Calculated properties

When a Ga atom (bonded to 4 O; 3.04 Å from the defect) at an O vacancy holding one H (charge -1; as H on metal; the missing O was bonded to 3 In and 1 Ga; nearest metals Zn at 1.4 Å, In at 1.8 Å, In at 2.3 Å, Ga at 3.0 Å and Ga at 3.5 Å) in a-InGaZnO4 (low density, 5.53 g/cc) is calculated with HSE06 on r2SCAN geometries (remark: such values missed their lab check; a learned potential made the glass; metals trap two of the electrons, and in HSE06 such forms are almost never as stable as charge +1; includes a lasting rearrangement of the glass), the C_Q(⁷¹Ga) is -7.2 MHz.